With RPBE//r2SCAN+rVV10, we obtain for the reaction Hf* + 4 Cl* + 2 PMe3(g) → Hf vacancy + HfCl4(PMe3)2(g) at a top Hf atom (originally bonded to 4 O and 3 Cl) on chlorinated monoclinic HfO2(-111), with 9.2 Cl per nm² (1.31 nm² cell) (remark: not checked against measurements; includes the strain of a crowded layer; may include a rearrangement of the surface) an overall reaction energy per atom removed of -3.27 eV. Calculations on the reaction AlI2* → AlI* + I* on Al/Ni-terminated NiAl(110) with r2SCAN+rVV10//rev-vdW-DF2 (remark: this method puts whole depositions too far uphill) yield a reaction energy (each species adsorbed separately) of -0.24 eV. Calculations on ZrO2:Sc (6.25 cat%) in the monoclinic P21/c phase with compensating V_O on 1.56% of sites (clamped to the polar phase's (001) plane at +1% biaxial strain, in its own lowest orientation, one quasi-random Zr30Sc2O63 cell) with DFT-LDA (remark: not checked against measurements) yield an energy relative to the polar Pca21 film of -40.7 meV per formula unit. Calculations on polar Pca2₁ HfO2 with cation-site fractions of 3.12% Lu and 3.12% Ta (stress-free, one quasi-random Hf30LuTaO64 cell) with HSE06 hybrid DFT (remark: not checked against measurements) yield a mean optical permittivity of 4.43. Calculations on substitutional N at the O site in a-InGaZnO with In:Ga:Zn = 1:1:2 with HSE06 (relaxed in HSE06) (remark: a learned potential made the glass; not checked against measurements, and a related check on crystals missed) yield a standard deviation over sites of the reaction energy of filling the O vacancy (from ½N2, charge 0 when empty and -1 when filled, Fermi level at the conduction band minimum) of 0.51 eV and a standard deviation over sites of the reaction energy of filling the O vacancy (from ½N2, charge +2 when empty and -1 when filled, Fermi level at the conduction band minimum) of 0.58 eV. With r2SCAN-D4//rev-vdW-DF2, we obtain for solid Hf(C5H5)2(CH6B)2 (CH6B has SMILES [BH3-]C) (molecular crystal, space group Pna21, 4 formula units per primitive cell, hypothetical packing copied from the Zr analogue) (remark: the same calculation in rev-vdW-DF2 missed its lab check on differences between like compounds) a static sublimation energy (no vibrations) of 102.1 kJ/mol, a sublimation enthalpy at 298 K (estimated as the static energy minus 2RT) of 97.1 kJ/mol and a D4 dispersion part of the static sublimation energy of 60.1 kJ/mol. Calculations on the reaction SiMe3(NMe2) → SiMe3* + NMe2* (SiMe3(NMe2) = (dimethylamino)trimethylsilane) on clean Ru(10-10) surface (0.92 nm² cell) with r2SCAN+rVV10 (remark: r2SCAN+rVV10's magnetism here may be an artefact) yield a Si-N distance at the transition state (a bond that the reaction breaks) of 2.09 Å and a lower bound on the transition state's imaginary frequency of 60 cm-1. With r2SCAN+rVV10, we obtain for a free-standing α-Al2O3(10-10) slab (corundum, R-3c) with 12 cation layers (indexed on a 4.8 × 4.8 × 13.0 Å cell, with 2 H2O taken up on each face per 62 Å² cell) (remark: not checked against measurements) a mean bond length of O bound to 2 cations (at the surface) of 1.74 Å, a mean Bader charge of O bound to 2 cations (at the surface) of -1.64 e, a mean bond length of O bound to 3 cations (at the surface) of 1.86 Å, a mean Bader charge of O bound to 3 cations (at the surface) of -1.64 e, a mean bond length of OH bound to 2 cations (at the surface) of 1.87 Å and a mean Bader charge of OH bound to 2 cations (at the surface) of -0.85 e. With RPBE//rev-vdW-DF2, we obtain for SiHCl* → SiH* + Cl* on Mo(110) (remark: not checked against measurements) a reaction energy (each species adsorbed separately) of -0.68 eV. Calculations on a 6-atom W cluster on Ag(111) (lowest form found, unreacted with the surface) with DFT (PBEsol) (remark: the same calculation in r2SCAN+rVV10 missed its lab check; rests on an intact structure that is metastable against reacting with the surface) yield a binding energy per atom against isolated adatoms (positive if bound) of 3.58 eV, an energy to detach one atom as an isolated adatom of 4.23 eV, an energy per atom relative to the bulk metal of 2.81 eV, a binding energy per atom against free atoms (positive if bound) of 6.33 eV, an energy to split into adsorbed clusters of 4 and 2 atoms of 4.52 eV and an energy to split into adsorbed clusters of 3 and 3 atoms of 3.79 eV. With LAK, we obtain for a stack of amorphous ZrO2 between TiN(001) electrodes (remark: one small model of the interface) a number of Bader electrons gained by the electrode per interface area of -1.25 per nm². Calculations on the gas-phase dissociative ionization e⁻ + SiH2MeCl → SiH2Cl⁺ + CH3 + 2 e⁻ with PBE0-D3(BJ)//ωB97X-D3(BJ) (remark: not checked against measurements) yield a thermochemical threshold energy at 0 K of 11.72 eV.